Simulation summary

crystal & symmetry & system & method & E$_{vac}$ − E$_{VBM}$ [eV] \\
\hline
GaAgMg$_2$S$_4$ & I$\bar{4}$2m & (100) surface, slab thickness = 5.7 Å & r2SCAN & 6.37 \\